Calculated properties

Formula; Space group; System; Theory; Remark; Result; measured
Ti₂ZrGeO₈; P2; +3% uniaxial strain along [010], other dimensions held; PBE; doubtful; hole mass (harmonic mean over directions) 3.723 m_e; -
tetragonal WO₃; P4/nmm; -0.5% biaxial strain in the (100) plane; PBEsol; doubtful; hole mass (harmonic mean over directions) 1.654 m_e; -
SnScSe₂I; I4̄m2; -; PBEsol; -; hole mass (harmonic mean over directions) 0.316 m_e; -
β-InSe; -; -; PBE+D3(BJ); -; "hole mass (harmonic mean over directions) 0.121 m_e; shear modulus (Hill average) 14.12 GPa; Young's modulus (Hill average) 36.01 GPa; elastic constant C11 62.46 GPa; elastic constant C12 20.60 GPa"; InSe (hexagonal): hole mass = 0.5 m_e (in the basal plane)